## VPtSe2Te2, sheet, on the lattice of TaPtSe2Te2
optB86b-vdW results
remark: doubtful
WF: 4.56 eV

## orthorhombic HfAlGe (No. 63)
r2SCAN results
volume per atom: 17.7 Å3/atom